N on O's site near the interface of amorphous HfO2 on amorphous InGa3Zn2O8 (2.3 Å into the amorphous InGa3Zn2O8 from interface 1, at a site bonded to 2 Ga + 1 In) was studied in HSE06 (remark: one site in one model; the glass itself may hold the carrier; includes a wider rearrangement of the stack; not converged with the cell's size; this method missed its lab check; includes rebonding), where its vertical transition level relative to the a-InGa₃Zn₂O₈ valence band maximum, q = 0 → -1 equals 3.88 eV, its reorganization energy in the final charge state, q = 0 → -1 equals 1.36 eV, its vertical transition level relative to the a-InGa₃Zn₂O₈ valence band maximum, q = -1 → 0 equals 0.69 eV, its reorganization energy in the final charge state, q = -1 → 0 equals 1.84 eV and its configuration coordinate displacement ΔQ for the 0/-1 transition equals 18.4 amu^½ Å.
the reaction Rh(CH2CHCH2)(CO)2* + O* → Rh(CH2CHCH2)(CO)* + CO2* on Rh(100) was studied in RPBE//rev-vdW-DF2 (remark: the saddle is only one stage's, and another may be higher; DFT didn't follow the whole path), where its barrier height from the separately adsorbed reactants equals 1.08 eV.
Within rev-vdW-DF2, Sc substituting for one Ta atom at a depth of 0.8 Å in Si-terminated TaSi₂(101̄2) (remark: this method missed its lab check on pure metals) is found to have an E_sub (Sc replacing Ta, solid Sc and Ta as references) of -0.42 eV and an E_seg (vs. equivalent site 4.2 Å deep, negative when this site is preferred) of -0.74 eV.
Within CCSD(T)//ωB97X-D3(BJ), the gas-phase protolysis MoOCl4 + CH3CH2OH → MoO(CH3CH2O)Cl3 + HCl (remark: the same calculation in ωB97M-V missed its lab check on transition metals' reaction enthalpies) is found to have a molar reaction enthalpy Δ_rH at T = 298 K of -45.8 kJ mol⁻¹.
Randomly placed Pt atoms on Cu sites in Cu (space group Fm-3m) (2.9 per 100 lattice sites) was studied in r2SCAN on PBEsol geometries, where its approx. Cu share of PDOS(E_F) equals 94 % and its approx. Pt share of PDOS(E_F) equals 6 %.
The reaction SiHCl3(g) → SiHCl2* + Cl* (dissociative adsorption; SiHCl2 goes to the Ge atom and Cl to the Ga atom) at the two atoms of one dimer (bare Ge and bare Ga) on otherwise H-terminated Ge(001)-(2×1) (2.56 nm² cell) was studied in r2SCAN+rVV10 (remark: not checked against measurements), where its adsorption energy of the reactant before it reacts (negative values mean binding) equals -0.50 eV and its energy of the product relative to the separated reactants equals -1.29 eV.
an Al dangling bond (backed by three N) with added NH2 near the interface of Si3N4 on the polar faces of Al0.25Ga0.75N (0.7 Å into the Al0.25Ga0.75N from interface 1, the metal face, (0001), of Al0.25Ga0.75N against Si3N4) was studied in HISS (remark: one site in one model; the site was built around H, so may be tight; a lower structure may be missing; its depth differs with its charge; not checked against measurements), where its passivation reaction energy (negative = exothermic) with N₂ and H₂ molecules as reservoirs, E_F at mid-gap of Al₀.₂₅Ga₀.₇₅N equals -0.99 eV and its NH₃-based passivation reaction energy with 1/2 H₂ by-product (negative if exothermic), Fermi energy at mid-gap of Al₀.₂₅Ga₀.₇₅N equals 0.24 eV.
Within r2SCAN+rVV10, phenylamine on clean GaSb(110) (coverage 0.63 per nm², intact) is found to have a shortest interfacial N-Ga bond, adsorbate N to substrate Ga of 2.16 Å, a largest C-N bond length change, adsorbed minus free molecule of 0.045 Å, a largest N-H bond length change, adsorbed minus free molecule of 0.017 Å and a largest adsorption-induced change in C-C bond length of -0.010 Å.
Within HSE06 ΔSCF on r2SCAN geometries, a metal with a share of the trapped electrons at an O vacancy (charge 0) in a-In-Ga-O (cation ratio In:Ga = 2:1) (remark: not checked against measurements; a learned potential made the glass; some sites may ionize in a larger cell; some sites aren't minima in HSE06; some sites include a lasting rearrangement of the glass) is found to have a mean In 3d core-level binding-energy shift over 40 In sites (relative to the In mean in the defect-free film) of -0.39 eV, a minimum In 3d core-level binding-energy shift over 40 In sites (relative to the In mean in the defect-free film) of -0.94 eV, an In 3d BE shift vs. the defect-free film's In mean (highest of 40 sites occupied by In) of 0.03 eV, an In 3d ΔBE spread (1σ over the 40 selected sites that are In) of 0.27 eV, an In 3d core-level shift (CLS) averaged over the 5 sites with 3 O as bonded neighbours and referenced to the mean In binding energy in the defect-free film of -0.29 eV and an In 3d core-level shift (CLS) averaged over the 16 sites with 4 O as bonded neighbours and referenced to the mean In binding energy in the defect-free film of -0.41 eV.
Within HSE06 on r2SCAN geometries, a Ga atom (bonded to 5 O; 2.52 Å from the defect) at interstitial H (charge -1; as a hydroxyl; nearest metals Ga at 2.5 Å, Ga at 2.5 Å, Ga at 2.8 Å, In at 2.8 Å and In at 3.0 Å) in amorphous In-Ga-Zn oxide (In:Ga:Zn = 1:2:1) (remark: such values missed their lab check; a learned potential made the glass; it may ionize in a larger cell; metals trap two of the electrons, and in HSE06 such forms are almost never as stable as charge +1; includes a lasting rearrangement of the glass) is found to have a nuclear quadrupole coupling constant C_Q of ⁷¹Ga of 24.0 MHz.
An O atom (bonded to 3 Ga at 1.86 to 1.94 Å) (the lower in coupling of 2 such) in a-In-Ga-O (cation ratio In:Ga = 1:5) (defect-free, quenched sample 7) was studied in LAK on r2SCAN geometries (remark: such values missed their lab check; a learned potential made the glass), where its ¹⁷O quadrupole coupling C_Q (eQV_zz/h) equals 4.95 MHz.
Within LAK ΔSCF on r2SCAN geometries, an O atom (bonded to 1 Al at 1.90 Å and 2 Hf at 2.00 to 2.12 Å; 2.7 Å from the defect's centre; 1.9 Å into the monoclinic HfO2(001) from the electrode's outer plane) at a Ti vacancy (in the electrode's outer plane) in a stack of monoclinic HfO₂(001) slab confined between the (001) faces of two Ti₃AlC electrodes (remark: atoms' shifts narrowly missed their lab check; one small model of the interface; atoms move off their sites; the stack's own moments are left out; the oxide's binding energies are probably too high) is found to have an O 1s XPS peak position in binding energy (E_F = 0, calibrated to one measured peak) of 531.24 eV.
A Ga atom (bonded to 4 O; 3.68 Å from the defect) at an O vacancy with one H 3.4 Å away (charge +1; as H on metal; the missing O was bonded to 1 In and 3 Ga; the metals nearest to the vacant site are Ga at 1.8 Å, Ga at 2.0 Å, Ga at 2.2 Å, In at 2.7 Å and Ga at 3.3 Å) in a-In-Ga-O (cation ratio In:Ga = 1:2) was studied in LAK on r2SCAN geometries (remark: such values missed their lab check; a learned potential made the glass), where its nuclear quadrupole coupling constant C_Q of ⁷¹Ga equals -16.7 MHz.
Bi diffusion via vacancies in titanium silicon carbide (space group P6₃/mmc, hexagonal) (on Si's site, paired with a vacancy of Si) was studied in r2SCAN (remark: this method missed its lab check; diffusion in real samples may be far faster), where its activation energy of diffusion with equilibrium vacancies, referenced to bulk Si equals 2.68 eV.
CuBe (space group Pm-3m) (in tension along [111], other stresses relaxed) was studied in RPBE (remark: the same calculation in r2SCAN missed its lab check; in r2SCAN an instability sets in before the peak), where its theoretical tensile strength, taken at the first true-stress peak equals 23.3 GPa.
Within PW6B95-D3(BJ)//ωB97X-D3(BJ), the bimolecular oxidative-addition reaction between RhH(PF₃)₃(g) and CH₄(g) producing RhH₂(CH₃)(PF₃)₃(g) (remark: the same calculation in ωB97M-V missed its lab check on activation energies) is found to have a ΔH‡(298 K) relative to separated reactants on the singlet surface of 99.0 kJ mol⁻¹.
Au at the Zr position in baddeleyite (zirconia) (charge +2, spin 1/2, about C1 symmetry, nucleus: O with 1 Au at 2.07 Å and 3 Zr at 2.25 to 2.61 Å, 2.56 Å from the atom with the most spin) was studied in DD-PBE0 on HSE06 geometries, where its ¹⁷O Fermi contact term equals -10.8 MHz, its anisotropic ¹⁷O hyperfine coupling constant b (A∥ = a + 2b) equals -10.2 MHz, its oxygen-17 quadrupole coupling constant (QCC) equals -8.14 MHz and its atomic spin population (Voronoi partitioning) equals 0.061 electrons.
Within LDA, Mn at the Σ9 (221)[11̄0] symmetric tilt grain boundary in bcc Mo (substituting for Mo, 1.12 solute atoms per nm²) (remark: the functionals differ on the solute's moment) is found to have a Mn impurity moment of 0.00 Bohr magnetons.
Within r2SCAN on r2SCAN+rVV10 geometries, a C atom (bonded to H and 2 C; one of 6 alike) of intact adsorbed MgCp2 on bare, unpassivated (101) surface of the anatase polymorph of TiO₂ (coverage 0.86 per nm²) (remark: partly dissociated, with a bond stretched by over 18%) is found to have a Bader atomic charge q(C) in the electronic ground state of -0.09 e, an atoms-in-molecules (AIM) charge on C with the core vacancy present and its charge counted of -1.24 e, a ΔN_Bader of the adsorbate (core-hole state minus ground state, overestimates charge transfer) of 0.23 and a range (max − min) of C 1s shifts over like atoms in the initial-state approximation of 0.63 eV.
a bilayer of GaSe-type In2SSe (S-In-In-Se from the bottom) on GaSe-type In2SSe (Se-In-In-S from the bottom) in AbbA AccA stacking (sites lettered from the bottom, anions in capitals) was studied in HSE06-D3(BJ) on r2SCAN+rVV10 geometries (remark: not checked against measurements; sensitive to the layer spacing, which this method didn't relax), where its relative energy with respect to AbbA BaaB stacking equals 133.82 meV per unit cell.
Within LAK on r2SCAN geometries, a Zn atom (bonded to 4 O; 2.76 Å from the defect) at an O vacancy holding one H (charge -1; as H on metal; the missing O was bonded to 2 Ga and 2 Zn; nearest metals Ga at 1.7 Å, Zn at 2.1 Å, Ga at 2.3 Å, Zn at 2.4 Å and Zn at 2.8 Å) in a-Ga-Zn-O (cation ratio Ga:Zn = 1:1) (remark: such values missed their lab check; a learned potential made the glass; it may ionize in a larger cell; metals trap two of the electrons) is found to have a C_Q(⁶⁷Zn) of -14.3 MHz.
Within harmonic transition-state theory on rev-vdW-DF2, the reaction Sc(Me-amd)Cp2* → Sc(cyclo[CCHCHCHCH])(Me-amd)(Cp)* + H* on Al/Sc-terminated Al3Sc(111) precovered with 10.3 Sc per nm² (2.03 nm² cell, Me-amd: N,N'-dimethylacetamidinate) (remark: this method missed its lab check on clean surfaces' barriers; the program warned about an electronic state; an adsorbate's ring lies on the surface, and has nearly left its metal; an adsorbed state may be short-lived; it may split as it lands; the barrier may be far too high, as the path may not begin at the reactant's lowest pose; the surface itself rearranges; the barrier may be far too high, as the top wasn't joined to the reactant; no saddle, as the path falls straight to the products; may be too fast, as any rise to the separated fragments isn't counted) is found to have a decadic logarithm of the forward rate coefficient in s⁻¹ at 200 °C of 9.9, a decadic logarithm of the forward rate coefficient in s⁻¹ at 300 °C of 10.2 and a decadic logarithm of the forward rate coefficient in s⁻¹ at 400 °C of 10.5.
Within HSE06, a complex of Ga at the Si position and Ti at the Si position in 4H-silicon carbide (4H polytype, charge 0, spin 1/2, on the hexagonal site of Si and the quasi-cubic site of Si, about Cs symmetry, nucleus: Si with 4 C at 1.88 to 1.90 Å, 1.88 Å from the atom with the most spin, mean of 2 alike) (remark: probably depends on the cell's size; rough, as it's sensitive to the k-mesh; the isotropic part lacks core polarization) is found to have a ²⁹Si isotropic hyperfine coupling constant of 21.2 MHz and a b(²⁹Si) (A∥ = a + 2b) of -3.07 MHz.
sphalerite-type GaN with Ca and Nb occupying 25% and 12.5% of the cation sublattice, respectively (stress-free, one quasi-random Ga30Ca12Nb6N48 cell) was studied in r2SCAN+rVV10, where its Bader charge of Ga (average) equals 1.60 e, its Bader charge of Nb (average) equals 2.31 e, its Bader charge of Ca (average) equals 1.45 e and its Bader charge of N (average) equals -1.65 e.
Within B2GP-PLYP-D3(BJ)//ωB97X-D3(BJ), the gas-phase dissociation LaH(OEt)2 → LaH(OEt) + OEt (remark: not checked against measurements; a structure keeps a stray imaginary mode) is found to have a BDE(0 K) of 4.79 eV.
OH⁻-induced splitting of the B–O bond in the borosilicate glass model B(OH)₂-OSi(OH)₃ under aqueous conditions (1 further explicit water, etchant at 1 mol/L, associative path) was studied in DLPNO-CCSD(T)/CBS//B3LYP-D4 plus ωB97M-V/SMD solvation (remark: this method missed its lab check; the change with temperature is unreliable; with so few waters the barrier may be far off), where its log10 of the per-bond transition state theory rate in s⁻¹ at 80 °C in 1 M etchant equals 5.4.
Within r2SCAN-D4/SMD//B3LYP-D4, the aqueous cleavage of the Ge-O bond of Ge(OH)3-OSiH3 (a cluster model of SiGe's oxide) by HF (4 further explicit waters, etchant at 1 mol/L, associative path) (remark: this method missed its lab check) is found to have a free energy of the pre-reaction complex with respect to the isolated reactants at 25 °C of 17.9 kJ mol⁻¹, a Gibbs free energy of the first transition state (Ge-F bond formation) relative to the separated reactants at 25 °C of 29.1 kJ mol⁻¹, a ΔG of the first intermediate (adduct) vs. separated reactants at 25 °C of 8.0 kJ mol⁻¹, a Gibbs energy ΔG of transition state 2 (transfer of hydrogen) relative to the infinitely separated reactants at 25 °C of 12.4 kJ mol⁻¹, a Gibbs energy ΔG of the 2nd intermediate (addition complex) relative to the infinitely separated reactants at 25 °C of 15.5 kJ mol⁻¹ and a Gibbs free energy of TS3 (Ge-O bond cleavage) relative to the separated reactants at 25 °C of 27.9 kJ mol⁻¹.
Within HSE06 ΔSCF on r2SCAN geometries, a Ga atom (neighbours O at 1.87, 1.88, 2.00 and 2.08 Å; H at 1.77 Å; nearest metal Ga at 2.87 Å; 1.77 Å from the defect) at an O vacancy holding two H (charge +2; as one H on metal and a hydroxyl; the missing O was bonded to 3 Ga; nearest metals Ga at 1.8 Å, Ga at 1.8 Å, Ga at 2.3 Å, Ga at 2.9 Å and Ga at 3.3 Å) in am-Ga₂O₃ (remark: not checked against measurements; a learned potential made the glass; without the cell's charged background, about 0.2 eV higher per unit of positive charge) is found to have a ΔE_B(Ga 2p) with respect to the pristine-film Ga average of 0.67 eV.
Y at the Al position in Ru₂Al₃ (space group I4/mmm, tetragonal) (the lowest of the inequivalent sites) was studied in PBEsol on r2SCAN geometries (remark: not checked against measurements), where its solution energy of Y relative to bulk Y and bulk Al equals 1.36 eV.
The reaction O-H* + O-La(OH)2* → (O)2La(OH)* + H2O (condensation; following O-H* + LaCp3 → O-La(C5H5)2* + CpH and then O-La(C5H5)2* + H2O → O-La(C5H5)(OH)* + CpH and then O-La(C5H5)(OH)* + H2O → O-La(OH)2* + CpH; the grafted La is bonded to one O and two OH of the surface) on hydroxylated (0001) surface of hexagonal La₂O₃ with 10.0 OH groups per nm² (1.20 nm² cell) was studied in RPBE//r2SCAN+rVV10 (remark: not checked against measurements), where its activation energy barrier (E_a) equals 0.48 eV, its E_b,rev referenced to the adsorbed products equals -0.04 eV and its effective energy barrier including the desorption step (largest climb from any state to any later state) equals 0.96 eV.
a cobalt adatom on nickel (100) was studied in r2SCAN+rVV10 (remark: this method missed its lab check on barriers), where its activation energy for adatom hopping along the easiest direction equals 0.741 eV and its activation energy for adatom exchange with a surface atom equals 1.212 eV.
Within optB88-vdW//rev-vdW-DF2, AlH2(hfac) adsorbed on Al/Cu-terminated θ-CuAl2(101) (hfac: hexafluoroacetylacetonate) (remark: the same calculation in rev-vdW-DF2 missed its lab check on binding energies) is found to have a Gibbs adsorption energy within the harmonic approximation at 200 °C and 10 Pa of -0.68 eV, a Gibbs adsorption energy within the harmonic approximation at 300 °C and 10 Pa of -0.37 eV and a Gibbs adsorption energy within the harmonic approximation at 400 °C and 10 Pa of -0.06 eV.